r2SCAN run on AgCu2SnSe4 (I-42m) finished: density of states within about 0.4 eV of the Fermi energy = 0.527 states/eV per atom
PBEsol run on Hf2ZrCN2 (Immm), (100) face, thickness t = 9.7 Å finished: WF = 3.13 eV
HSE06 run on CaV2O5 (Pmmn) (remark: not the ground state) finished: computed energy separation between the highest filled and lowest empty states = 3.124 eV, maximum atom-resolved spin moment = 0.777 μ_B
r2SCAN run on Ga4N2PAs (Pm), Mg incorporated on the Ga sublattice (Mg_Ga) (site 1 of 4), 1 in every 16 substituted finished: density of states within about 0.4 eV of the Fermi energy = 0.122 states/eV per atom
PBEsol run on TiTa2VSi8 (C2) finished: density of states within about 0.4 eV of the Fermi energy = 0.472 states/eV per atom
r2SCAN+SOC run on RuRh4Al5 (P4/mmm), (101) face, thickness t = 5.8 Å finished: density of states within about 0.2 eV of the Fermi energy = 0.570 states/eV per atom
HSE06 run on BaSrSi (F-43m), neutral Si vacancy (V_Si), 24 atoms/cell finished: total spin moment per cell = 2 μ_B, maximum atom-resolved spin moment = 0.021 μ_B
PBEsol run on Zr5NiPt2 (P-4m2) finished: formation energy = -0.56 eV atom⁻¹
LDA run on stannite-type Cu2HgSiTe4, Sb incorporated on the Te sublattice (Sb_Te), 1 in every 16 substituted (remark: doubtful: it includes the strain energy of another functional's geometry) finished: substitution energy = 0.65 eV
rMS-RPBEl run on TiNiAl2, (001) film, about 12 Å thick (on the ordered crystal's own axes), with Ag for the outermost Al finished: WF = 3.97 eV
BEEF-vdW run on Mg5Sb (Cmmm), (100) face, thickness t = 8.9 Å finished: WF = 3.97 eV
SevenNet-l3i5 (machine-learned potential) run on Zn4SSeTe2 (Amm2) finished: bulk modulus B_0 = 53 GPa
r2SCAN run on CoCu5Sn6 (R-3), Mn incorporated on the Cu sublattice (Mn_Cu) (site 1 of 3), 1 in every 20 substituted finished: density of states within about 0.4 eV of the Fermi energy = 0.429 states/eV per atom, maximum atom-resolved spin moment = 3.567 μ_B
r2SCAN run on Ta3B2 (P4/mbm), Ni incorporated on the Ta sublattice (Ni_Ta) (6-fold site), 1 in every 18 substituted finished: substitution energy = 3.12 eV
LDA run on CoPdHf3Si4 (Cm) finished: density of states within about 0.4 eV of the Fermi energy = 0.484 states/eV per atom
HSE06 run on Ni3Ag3Sn2 (R-3m), (11-20) face, thickness t = 10.9 Å finished: density of states within about 0.2 eV of the Fermi energy = 0.338 states/eV per atom